Formula; Functional; Remark; Energy of the triplet relative to the singlet [kJ/mol]
gaseous Ir(CH3CH(CH3)O)Cl2; PW6B95-D3(BJ)//ωB97X-D3(BJ); strong spin-orbit coupling is left out; 14.9
gaseous Co(SiCl3)(CO)3; r2SCAN-D4//ωB97X-D3(BJ); -; 61.7
gaseous Mo(NHSi(NH2)3)(N(CH3)2)3; r2SCAN-D4//ωB97X-D3(BJ); a ground state's spin is unsure; -3.1
gaseous Ir(NH2NH)Cl2; ωB97M-V//ωB97X-D3(BJ); strong spin-orbit coupling is left out; 28.4
gaseous Mo(OC6H5)(N(CH3)2)3; PW6B95-D3(BJ)//ωB97X-D3(BJ); -; 24.3
gaseous Rh(CH3N(CH3)NH)Cl2; r2SCAN-D4//ωB97X-D3(BJ); -; 4.3
gaseous NbH(CO)4; PW6B95-D3(BJ)//ωB97X-D3(BJ); -; 44.9
gaseous Ni(CH2CHCH2)(CH3CH2O); r2SCAN-D4//ωB97X-D3(BJ); -; 62.2